DFT results

GaRhRuZr [#216] | DFT-r2SCAN | orbital-resolved DOS at EF for Zr 4d (eV⁻¹ per Zr atom): 0.043 | orbital-resolved DOS at EF for Ru 4d (eV⁻¹ per Ru atom): 0.12 | orbital-resolved DOS at EF for Rh 4d (eV⁻¹ per Rh atom): 0.087 | orbital-resolved DOS at EF for Ga 4s (eV⁻¹ per Ga atom): 0.00 | orbital-resolved DOS at EF for Ga 4p (eV⁻¹ per Ga atom): 0.017